Computed values

r2SCAN ΔSCF on r2SCAN+rVV10 geometries run on uncovered (111) face of palladium, C atom (in C2H5; bonded to 3 H and C) of the adsorbed product of the step ZnEt2 → ZnEt* + Et*, coverage 0.95 per nm² (remark: its lab check passed, but had no case like this; the product may have lower forms) finished: binding energy of the C 1s photoemission line (zero at the Fermi level, calibrated using one measured line) = 283.81 eV
r²SCAN run on CdTe (F-43m) with Na on 1.56% of the Cd sites (2.3×10²⁰ cm⁻³), periodic array of neutral dopants, at the undoped r2SCAN+rVV10 lattice, no spin-orbit coupling (remark: not checked against measurements) finished: host-core-aligned shift of the valence band maximum (VBM) with doping = 0.029 eV, unfolded spectral weight of the valence band maximum = 96 %, Na-projected weight of the valence-band edge = 0.1 %, ΔEC on doping (host-core aligned) = 0.046 eV, unfolded spectral weight of the conduction band minimum = 98 %, sodium character of the conduction band edge = 0.1 %
DD-PBE0 on HSE06 geometries run on β-Ga2O3, Be–Be complex (Be_Ga–Be_Ga), charge -1, spin 1/2, on the Ga site with 4 O at a mean 1.84 Å and the Ga site with 4 O at a mean 1.84 Å, about Cs symmetry, nucleus: Ga with 6 O at 1.92 to 2.21 Å, 4.41 Å from the atom with the most spin, mean of 2 alike (remark: the isotropic part lacks core polarization) finished: ⁶⁹Ga isotropic hyperfine coupling = -1.53 MHz, Ga-69 dipolar hyperfine constant A_dip (A∥ = A_iso + 2A_dip) = 0.51 MHz
r²SCAN run on 4H-CSi, vacancy–Ge complex (V_Si–Ge_Si), on the hexagonal site of Si and the hexagonal site of Si, net spin 2 μB at charge 0 and 3 μB at charge -1, in a metastable form at charge 0 (remark: the same atoms are lower as another defect; may be a broken-symmetry spin state; the pair isn't bound at some charges; such values missed their lab check) finished: energy released on relaxing charge state 0 from the equilibrium geometry of charge state -1 to its own = 0.22 eV, mean number of phonons emitted (Huang–Rhys factor) on relaxing in charge state 0 from the charge -1 geometry = 3.1, effective mode energy in charge state 0, one-dimensional 0/-1 configuration coordinate = 54 meV, energy released on relaxing charge state -1 from the equilibrium geometry of charge state 0 to its own = 0.22 eV, mean number of phonons emitted (Huang–Rhys factor) on relaxing in charge state -1 from the charge 0 geometry = 3.1, effective mode energy in charge state -1, one-dimensional 0/-1 configuration coordinate = 54 meV
HISS run on a Si vacancy near the interface of pseudomorphic Ge on Si(001), 7.5 Å into the Si from interface 1, at a site bonded to 4 Si (remark: one site in one model; one charge is only metastable; the same calculation in HSE06 missed its lab check) finished: thermodynamic transition level ε(0/-1) relative to the Ge valence band maximum = -0.12 eV
r2SCAN ΔSCF on r2SCAN+rVV10 geometries run on amorphous SiO2 surface with OH at an areal density of 4.1 nm⁻², C atom (in C4H10OSi; bonded to 3 H and O) of the adsorbed product of the step O-H* + O-Si(nPr)(OMe)2* → (O)2Si(nPr)(OMe)* + MeOH (earlier: Si(nPr)(OMe)3 binds at O-H and loses OMe as MeOH), coverage 0.69 per nm² (remark: not checked against measurements; one small patch, and a learned potential made the glass; the surface is metastable, as it has a lower form; the product may have lower forms) finished: core-level C 1s binding-energy shift (relative to C bonded to 3 H and O in gaseous Si(nPr)(OMe)3, a mean over 3 such atoms) = 0.32 eV, initial-state part of the C 1s shift (relative to C bonded to 3 H and O in gaseous Si(nPr)(OMe)3, a mean over 3 such atoms) = 0.93 eV, final-state (screening) part of the C 1s shift (relative to C bonded to 3 H and O in gaseous Si(nPr)(OMe)3, a mean over 3 such atoms) = -0.61 eV
HSE06 ΔSCF on r2SCAN geometries run on cubic InP [F-43m], Si–Be complex (Si_In–Be_In), charge 0, atom: P with 1 Si at 2.31 Å, 1 Be at 2.37 Å and 2 In at 2.62 Å, 2.3 Å from the defect (remark: such values missed their lab check, which had only other elements; one k-point can split like atoms by about 0.3 eV) finished: EB(P 2p) − EB(P 2p, perfect crystal) = 0.34 eV
HSE06 on r2SCAN geometries run on amorphous phase of In-Ga-Zn-O with 1:2:1 cation stoichiometry, Zn atom (bonded to 4 O; 3.18 Å from the defect) at an O vacancy holding one H (charge -1; as H on metal; the missing O was bonded to 1 In, 1 Ga and 1 Zn; nearest metals In at 1.6 Å, Zn at 1.9 Å, Ga at 2.1 Å, Ga at 3.1 Å and Ga at 3.3 Å) (remark: such values missed their lab check; a learned potential made the glass; it may ionize in a larger cell; metals trap two of the electrons, and in HSE06 such forms are almost never as stable as charge +1; includes a lasting rearrangement of the glass) finished: ⁶⁷Zn NQCC (C_Q) = 51.4 MHz
r2SCAN+rVV10 run on antipolar orthorhombic (Pbca) HfO2 co-doped with 3.12 cat.% La and 3.12 cat.% V, stress-free, one quasi-random Hf30LaVO64 cell (remark: not checked against measurements) finished: theoretical energy band gap (counting any defect levels) = 1.87 eV
PBEsol on rescaled r2SCAN geometries run on cubic Al2Pt [Fm-3m], isolated [110] nanowire with a diameter of 0.56 nm, made, 6 atoms per repeat, as Al4Pt2 (remark: not checked against measurements; partly reconstructed from the ideal cut) finished: energy per atom relative to the bulk crystal at 0 K = 1.394 eV atom⁻¹, excess energy per unit nominal surface area at 0 K = 1.83 J/m2
LAK on r2SCAN geometries run on melt-quenched amorphous InGaZnO4 (quench rate 3 K/ps), H atom (neighbours Ga at 1.61 Å (which has 3 O), In at 2.02 Å (4 O); nearest O at 2.40 and 2.51 Å) at an O vacancy with one H 4.1 Å away (charge 0; as H on metal; the missing O was bonded to 1 In, 1 Ga and 1 Zn; the metals nearest to the vacant site are In at 2.2 Å, Zn at 2.3 Å, In at 2.5 Å, Zn at 2.5 Å and Zn at 3.2 Å) (remark: not checked against measurements; a learned potential made the glass; the structure isn't a minimum in HSE06; it may ionize in a larger cell; this form is never the stable one in HSE06) finished: isotropic part of the ¹H hyperfine tensor = 11.5 MHz, ¹H hyperfine coupling tensor principal component (smallest in magnitude) = 10.3 MHz, ¹H HFCC (intermediate-magnitude principal component) = 10.8 MHz, ¹H hyperfine coupling tensor principal component (largest in magnitude) = 13.3 MHz
TASK run on a regular O atom (as a self-trapping site) near the interface of amorphous Al2O3 on amorphous InGaZn4O7, 5.6 Å into the amorphous InGaZn4O7 from interface 1, at a site bonded to 1 In + 2 Zn (remark: one site in one model; shallow levels aren't counted) finished: q for E_VBM ≤ EF ≤ E_CBM in a-InGaZn4O7 = 0.00 e
HSE06 on r2SCAN+rVV10 geometries run on S-for-anion substituted P42/nmc Hf0.5Zr0.5O2, 6.25% of the anion sites, stress-free, one quasi-random Hf16Zr16O60S4 cell (remark: not checked against measurements; the tetragonal cell is distorted, and is tetragonal only on average) finished: theoretical energy band gap (counting any defect levels) = 3.53 eV
r2SCAN on HSE06 geometries run on wurtzite AlN [P63mc], Li–Ga complex (Li_Al–Ga_Al), charge -1, spin 1/2, about Cs symmetry, nucleus: N with 3 Al at 1.82 to 1.85 Å and 1 Li at 1.95 Å, 3.31 Å from the atom with the most spin, mean of 2 alike (remark: in a test radical the isotropic part was over 25% off the all-electron value) finished: ¹⁴N isotropic hyperfine coupling constant = 4.38 MHz, nitrogen-14 anisotropic hyperfine parameter (A∥ − a)/2 = 2.64 MHz
binary-encounter-Bethe (BEB) theory on G0W0 levels//ωB97X-D3(BJ) run on gaseous Nb(O)HEt2, name: diethylhydridooxoniobium (remark: not checked against measurements) finished: σ_max (total electron-impact ionization) = 19.6 Å², E(σ_max) for electron-impact ionization = 73 eV
r2SCAN ΔSCF on r2SCAN+rVV10 geometries run on bare monoclinic ZrO2(-111), Co atom (in C12H10Co2O6; bonded to 6 C and Co) of reacted dicobalt hexacarbonyl tert-butylacetylene (rearranged), coverage 0.75 per nm² (remark: not checked against measurements; other products may be lower; less sure for a transition metal in a compound) finished: core-level Co 2p3/2 binding-energy shift (relative to Co bonded to 5 C and Co in gaseous CCTBA) = -0.43 eV, initial-state part of the Co 2p3/2 shift (relative to Co bonded to 5 C and Co in gaseous CCTBA) = 0.66 eV, final-state (screening) part of the Co 2p3/2 shift (relative to Co bonded to 5 C and Co in gaseous CCTBA) = -1.09 eV
r²SCAN run on As dangling bond (backed by two Ga) with added OH near the interface of Al2O3 on As-terminated GaAs(001), 0.7 Å into the GaAs from interface 1, the upper As-terminated (001) face of GaAs against Al2O3 (remark: one site in one model; the site was built around H, so may be tight; a lower structure may be missing; the passivant doesn't stay bonded at the defect; the defect moves or rebonds away from this site; not checked against measurements) finished: reaction energy for passivation exchanging atoms with gas-phase O2 and H2, Fermi level at mid-gap of GaAs, exothermic negative = -3.67 eV, passivation energy ΔE_pass with H2O as precursor and 1/2 H2 as by-product (negative = exothermic), EF at midgap of GaAs = -1.18 eV
G0W0@ωB97X-D3(BJ)//ωB97X-D3(BJ) run on gaseous GaHMeCl, name: chlorohydrido(methyl)gallium finished: ionisation energy of occupied level 1, counted from the highest, degenerate levels grouped = 10.7 eV
HSE06 ΔSCF run on In-terminated InAs(001)/HfO2 heterostructure, As atom (bonded to 1 Si at 2.42 Å and 3 In at 2.67 to 2.74 Å; bonded to the added Si; 1.9 Å into the InAs from the interface) at an In dangling bond (backed by two As and one O) with Si in place of the In (charge +1; spin moment 1 μB; 0.1 Å into the InAs from the interface) in a stack (remark: atoms' shifts narrowly missed their lab check; one small model of the interface; the mean of any spin-split line) finished: As 3d core-level shift relative to the mean binding energy inside defect-free InAs = 0.40 eV
HSE06 on r2SCAN geometries run on amorphous Ga-Zn mixed oxide with a molar Ga-to-Zn ratio of 2:1, O atom (bonded to 3 Ga at 1.81 to 2.05 Å), defect-free, quenched sample 5 (remark: such values missed their lab check; a learned potential made the glass) finished: ¹⁷O QCC (C_Q) = 4.60 MHz
r²SCAN run on zinc-blende AsGa, Li–C complex (Li_i–C_As), charge 0, C3v symmetry, local vibrational mode: the 3rd highest of 4, 2-fold degenerate finished: kinetic energy distribution (KED) fraction for the Li atom in the defect = 0.90
r2SCAN on HSE06 geometries run on Si-I, Cr–Ga complex (Cr_i–Ga_Si), charge 0, spin 5/2, about C3v symmetry, nucleus: Si with 4 Si at 2.32 to 2.42 Å and 1 Cr at 2.50 Å, 2.5 Å from the atom with the most spin, mean of 3 alike (remark: the isotropic part lacks core polarization) finished: ²⁹Si isotropic hyperfine coupling constant = 7.97 MHz, silicon-29 dipolar hyperfine coupling constant (A∥ − A_iso)/2 = 0.85 MHz
GGA-PBEsol run on Al adatom on Ir(110) (remark: the same calculation in r2SCAN+rVV10 missed its lab check on metal adatoms) finished: energy change on adsorbing an isolated atom on the surface (negative if bound) = -5.776 eV
RPBE//rev-vdW-DF2 run on Co(NO)* → Co* + NO* on the Co/Si-terminated CoSi2(110) surface finished: activation energy from the adsorbed reactant = 0.16 eV
r2SCAN-D4/SMD//B3LYP-D4 run on solution-phase oxidation by ClO⁻ of the Si–Si linkage in Si(SiH3)(OH)2–SiH3 (a cluster mimicking silicon, with water as solvent), 3 further explicit waters, etchant at 1 mol/L, one-step oxidation (remark: this method missed its lab check; the change with temperature is unreliable; only the oxidant's O transfer was searched, and its Cl transfer may be much faster) finished: common logarithm of the transition-state theory (TST) rate per bond per second in 1 molar etchant at 80 °C = 5.3
HSE06-D3(BJ)//r2SCAN+rVV10 run on fluorinated bixbyite In2O3(111), F areal density 3.4 × 10¹⁴ cm⁻², reaction In* + 3 F* + 3 H2O(g) → In vacancy + In(OH)3(g) + 3 HF(g) at a top In atom (originally bonded to 3 O and 3 F), 1.78 nm² cell (remark: r2SCAN+rVV10 missed its lab check on which materials etch) finished: ΔE_overall per atom removed = 6.97 eV
HSE06 on r2SCAN geometries run on extra Ag atom in organosilicate glass (SiCOH) with one methyl group to three Si, charge -1, Fermi level at mid-gap, mean over cells' lowest sites (remark: not checked against measurements; the glass is a bond-switching model) finished: incorporation energy relative to an isolated Ag atom = 2.11 eV
r2SCAN with HSE06 band edges run on cubic Al3As4In [P-43m], Pt dopant on an In site, an ordered alloy (remark: spin-orbit coupling matters here, and is left out; less sure for a partly filled d or f shell; a charge may not be stable) finished: (2+/1+) CTL above the VBM = 0.10 eV, (2+/1+) CTL below the CBM = 2.05 eV, (2−/3−) CTL above the VBM = 2.08 eV, (2−/3−) CTL below the CBM = 0.07 eV
PBE0-D3(BJ) on r2SCAN+rVV10 geometries run on Sc2O3 in the amorphous state, reaction Sc-O + HF → Sc-F + H-O of one molecule with one Sc-O bond, at one 2.04 Å bond picked as typical, with the attacked Sc bonded to 5 O, and the leaving O to 4 Sc at angles of 88°, 89° and 134° to the bond (remark: a learned potential made the glass; the molecule falls apart with no barrier; the attacked bond doesn't fully break) finished: theoretical cell bandgap at the Γ point after the reaction = 6.26 eV
RPBE on r2SCAN+rVV10 geometries run on single Ta atom on suspended pristine single-layer 1H-WSe2, 4% biaxial tension applied (remark: the same calculation in r2SCAN+rVV10 missed its lab check; may not be converged) finished: transition-state energy for penetration relative to the free atom = -0.59 eV
LAK on r2SCAN geometries run on amorphous phase of In-Ga-Zn-O with 3:1:1 cation stoichiometry, O atom (neighbours Ga at 1.89 Å (which has 4 O), Zn at 2.08 Å (4 O), In at 2.15 Å (5 O), In at 2.18 Å (6 O); 2.64 Å from the defect) at an O vacancy holding one H (charge +1; as H on metal; the missing O was bonded to 2 In and 2 Zn; nearest metals Zn at 1.7 Å, Zn at 1.8 Å, In at 2.5 Å, In at 2.7 Å and Zn at 3.6 Å) (remark: such values missed their lab check; a learned potential made the glass) finished: ¹⁷O QCC (C_Q) = 3.20 MHz, electric-field-gradient (EFG) asymmetry η = 0.62
HSE06 + Boltzmann transport with a constant mean free path run on cubic Mg2Pd [Fd-3m], r2SCAN structure (remark: the same calculation in r2SCAN missed its lab check) finished: ordinary RH at 295 K (low-field limit, negative if electron-like) = -0.757 ×10⁻¹⁰ m³/C